DFT results

Formula & Space group & Case & Method & Result \\
\hline
B3AlP2Sb2 & Amm2 & +3.6% shear strain between [100] and [010] & DFT-r2SCAN & mean nearest-neighbor separation 2.131 Å; minimum first-shell coordination distance d$_{min}$ of Al 2.302 Å; longest center-to-vertex distance in the Al coordination polyhedron 2.515 Å \\
ruthenium monosilicide (RuSi) & Pm$\bar{3}$m & using the CoSi cell parameters & DFT-PBEsol & mean nearest-neighbor separation 2.381 Å; average distance from the Ru site to its 8 nearest neighbors 2.381 Å \\
AlIn$_2$N$_2$As & Pm & using the In$_2$AlN$_2$P cell parameters & DFT-PBEsol & mean nearest-neighbor separation 2.105 Å; average distance from the As site to its 4 nearest neighbors 2.467 Å \\
IGZO (InGaZnO$_4$) & R3m & under +2.25% shear between [0001] and [1$\bar{1}$00] & DFT-PBEsol & mean nearest-neighbor separation 1.984 Å; minimum first-shell coordination distance d$_{min}$ of Ga 1.915 Å; longest center-to-vertex distance in the Ga coordination polyhedron 1.974 Å \\